{"formula": "BiYO4", "sg": "I41/amd", "case": "-1.6% (001) biaxial strain", "xc": "DFT-HSE06", "computed min. direct gap [eV]": 2.456}
{"formula": "MnCaTeSO8", "sg": "P3m1", "case": "keeping the CaMgTeSO8 lattice", "xc": "DFT-PBEsol", "electron band mass [m0]": 0.59}
{"formula": "ordered Zn0.5Hg0.5S0.25Se0.75", "sg": "P3m1", "case": "+2.4% (0001) biaxial strain", "xc": "GAM", "strain energy [meV atom⁻¹]": 6.950, "average in-plane stress (σxx + σyy)/2 (tensile > 0) [GPa]": 1.739}
{"formula": "α-silver gallium oxide", "sg": "R-3m", "case": "under uniaxial strain of +1.6% in the [0001] direction", "observed": "unstrained AgGaO2 (α, delafossite, R-3m): band gap = 2.38 eV", "xc": "WC", "computed bandgap [eV]": 0.5}
{"formula": "tetragonal Cu2BaS2", "case": "under uniaxial strain of +0.75% in the [110] direction", "xc": "DFT-PBEsol", "strain energy [meV atom⁻¹]": 0.206, "σ_uniaxial (tensile > 0) [GPa]": 0.532}
{"formula": "Ni3Pd2Mn2", "sg": "C2/m", "xc": "PET-OMat-S (machine-learned potential)", "mean atomic volume [A^3/atom]": 13}
{"formula": "Al4B3P3As4", "sg": "R3m", "case": "under uniaxial strain of +0.75% in the [0001] direction", "xc": "DFT-HSE06", "computed bandgap [eV]": 1.2}
{"formula": "MoTaS2Se2", "case": "freestanding sheet, uniaxial strain of +1% parallel to the shortest primitive vector", "xc": "DFT-r2SCAN", "mean density of states in a window of roughly ±0.2 eV centred on EF [states/eV per atom]": 0.437, "strain energy [meV atom⁻¹]": 1.124, "2D uniaxial stress σ (positive in tension) [N/m]": 1.094}
{"formula": "C10H8I2N2Pt", "sg": "C2/c", "xc": "HSE06+D3", "remark": "doubtful", "electron band mass [m0]": 2.63}
{"formula": "HfScIr2", "sg": "P4/mmm", "xc": "r²SCAN+rVV10", "mean atomic volume [A^3/atom]": 17}
{"formula": "Sc4CoCu3", "sg": "Pmm2", "xc": "PET-OMat-S (machine-learned potential)", "mean atomic volume [A^3/atom]": 17}
{"formula": "ordered Sc0.25In0.25Al0.5N", "sg": "P4/mmm", "xc": "SCAN+rVV10", "mean atomic volume [A^3/atom]": 10}